First-principles data

Si–O bond-breaking reaction of SiH(SiH3)2-OH (a cluster representing silicon) with HF in water, 3 additional explicit water molecules, 1 M etchant, associative mechanism | B3LYP-D4/C-PCM (remark: this method missed its lab check) | Gibbs energy rise at 25 °C (between the two points that set ωB97M-V's barrier) 66.3 kJ/mol
cleavage of the Si–N bond of the silicon nitride cluster model Si(NH2)2F-NHSiH3 by NH3 in aqueous solution, 3 additional explicit water molecules, 1 M etchant, associative mechanism | B3LYP-D4/C-PCM (remark: this method missed its lab check; probably overstates the barrier, as another protonated group would leave first; ωB97M-V's Si-N barriers are far below those from measured etch rates) | Gibbs energy rise at 25 °C (between the two points that set ωB97M-V's barrier) 97.2 kJ/mol
Si–O bond scission by the HF2⁻ ion in water for the SiH2(OSiH3)–OSiH3 cluster model of hydrogen silsesquioxane (HSQ), 3 additional explicit water molecules, 1 M etchant, associative mechanism | B3LYP-D4/C-PCM (remark: this method missed its lab check) | Gibbs energy rise at 25 °C (between the two points that set ωB97M-V's barrier) 51.8 kJ/mol
the aqueous cleavage of the Hf-N bond of Hf(OH)3-NH2 (a cluster model of the oxidised surface of a nitride of Hf) by H2O2 (keeping its O-O bond), 3 further explicit waters, etchant at 1 mol/L, a path on which the metal first binds the new group | B3LYP-D4/C-PCM (remark: this method missed its lab check; the metal has fewer neighbors than in many solids, so may react far more easily than its film; the metal may hold too few waters; ωB97M-V's barriers on metals are below measured ones) | Gibbs energy rise at 25 °C (between the two points that set ωB97M-V's barrier) 46.5 kJ/mol
cleavage of the Ge-H bond in Ge(GeH3)2F-H (Ge cluster model) by aqueous OH⁻, 3 additional explicit water molecules, 1 M etchant, associative mechanism | B3LYP-D4/C-PCM (remark: this method missed its lab check; rough, as its top isn't a saddle; ωB97M-V's barriers for Ge and SiGe are far above those from measured etch rates) | Gibbs energy rise at 25 °C (between the two points that set ωB97M-V's barrier) 106.3 kJ/mol
aqueous cleavage of the Sn-O bond of Sn(CH3)(OH)2-OSn(OH)2CH3 (a cluster model of a tin-oxo resist) by acid hydrolysis with H3O⁺, microsolvated by 3 additional H2O, c(etchant) = 1 mol/L, bond hydrolysis | B3LYP-D4/C-PCM (remark: this method missed its lab check; rough, as its top isn't a saddle; the metal has fewer neighbors than in many solids, so may react far more easily than its film; the metal may hold too few waters; ωB97M-V's barriers on metals are below measured ones; forms with a further bridge, which can be much lower, were left out) | Gibbs energy rise at 25 °C (between the two points that set ωB97M-V's barrier) 21.4 kJ/mol
hydrolytic cleavage of the silicon–germanium bond of the SiGe model compound SiH3-GeH3 by H2O in an aqueous medium, direct mechanism in pure water, no adduct, 3 extra explicit H2O | B3LYP-D4/C-PCM (remark: this method missed its lab check; ωB97M-V's barriers for Ge and SiGe are far above those from measured etch rates) | Gibbs energy rise at 25 °C (between the two points that set ωB97M-V's barrier) 117.5 kJ/mol
the aqueous oxidation of the Si-H bond of Si(SiH3)2F-H (a cluster model of silicon) by H2O2, 3 further explicit waters, etchant at 1 mol/L, multistep oxidation | B3LYP-D4/C-PCM (remark: this method missed its lab check) | Gibbs energy rise at 25 °C (between the two points that set ωB97M-V's barrier) 95.2 kJ/mol